DFT results

[DFT-PBEsol] PbSnZnSe3 (Imm2): E_form = -0.4 eV per atom
[SevenNet-0 (machine-learned potential)] K7Li5Sb4O16 (P2): E_form = -1.6 eV per atom
[MACE-MPA-0 (machine-learned potential)] Ta2Co7 (C2/m): E_form = -0.2 eV per atom
[DFT-PBEsol] rutile-type ZrO2: E_form = -3.5 eV per atom [measured: ZrO2 (phase not stated): formation enthalpy -1100 kJ/mol (298 K)]
[MACE-MPA-0 (machine-learned potential)] FeGaZn (Pmmm): E_form = -0.1 eV per atom
[r²SCAN+rVV10] Mo2Re2SSe7 (Cm) (remark: doubtful: it includes the strain energy of another functional's geometry): E_form = -0.5 eV per atom
[MACE-MPA-0 (machine-learned potential)] LiLuPdGe (F-43m): E_form = -0.7 eV per atom
[MACE-MPA-0 (machine-learned potential)] PuSb (P4/mmm): E_form = -0.7 eV per atom [measured: PuSb (Fm-3m): formation enthalpy -150 kJ/mol (298 K)]
[optB88-vdW] TiWPt2Al4 (Pmm2) (remark: doubtful: it includes the strain energy of another functional's geometry): E_form = -0.5 eV per atom
[r²SCAN+D3(BJ)] In4NAs2Sb (P-4m2) (remark: doubtful: it includes the strain energy of another functional's geometry): E_form = -0.1 eV per atom
[DFT (LDA)] Zr5W3 (P4/mmm) (remark: doubtful: it includes the strain energy of another functional's geometry): E_form = 0.2 eV per atom
[SevenNet-l3i5 (machine-learned potential)] Zr3PO (R3), R3 order with 62% unlike pairs: E_form = -1.5 eV per atom
[DFT (LDA)] Cu2As2O2SSe (P4mm): E_form = -0.5 eV per atom
[DFT-PBEsol] Cu2CdSiO2Te2 (C2): E_form = -0.7 eV per atom
[optB88-vdW] SrCoCuZn (R3m) (remark: doubtful: it includes the strain energy of another functional's geometry): E_form = 0.0 eV per atom
[hybrid DFT (HSE06)] HfAlGe (Cmcm) (remark: doubtful: it includes the strain energy of another functional's geometry): E_form = -0.5 eV per atom
[GAM] LiGeBiTe3 (P3m1): E_form = -0.2 eV per atom
[SevenNet-0 (machine-learned potential)] PbFCl-type NdSF: E_form = -3.0 eV per atom
[DFT-PBEsol] TaPt6Sn (P4/mmm): E_form = -0.5 eV per atom
[hybrid DFT (HSE06)] SbPbF7 (P-1) (remark: doubtful: it includes the strain energy of another functional's geometry): E_form = -2.4 eV per atom
[DFT-PBEsol] Hf3TaNi4 (P4/mmm): E_form = -0.3 eV per atom
[DFT-PBEsol] Sc4SiS4 (Cc): E_form = -1.5 eV per atom
[DFT-PBEsol] LaLi3Al2 (P6/mmm): E_form = -0.1 eV per atom
[hybrid DFT (HSE06)] V2PdLi (P4/mmm): E_form = 0.1 eV per atom
[PET-OMat-S (machine-learned potential)] Ru3CoNi4 (P4/mmm): E_form = 0.1 eV per atom
[DFT (r2SCAN)] La2Ni3MnGa4 (P-4m2): E_form = -0.5 eV per atom
[optB86b-vdW] Au3CuIn2 (P3m1) (remark: doubtful: it includes the strain energy of another functional's geometry): E_form = 0.0 eV per atom
[hybrid DFT (HSE06)] NaLiZnS2 (P3m1): E_form = -1.2 eV per atom
[PET-MAD-S 1.6 (machine-learned potential)] Sr6AsP2At3 (C2/c): E_form = -1.6 eV per atom
[r²SCAN+rVV10] Ta4VMn5 (P4/mmm): E_form = -0.2 eV per atom
[hybrid DFT (HSE06)] TaRu4Al3 (P4/mmm): E_form = -0.9 eV per atom
[DFT (r2SCAN)] Pb4HgSe5 (R-3m): E_form = -0.6 eV per atom